{"compound": "cubic Pt12SnPb3", "space_group": "Im-3m, #229", "method": "GGA-PBEsol", "energy of mixing from Pt3Sn and Pt3Pb in the Pm-3m structure [meV/atom]": 0.830}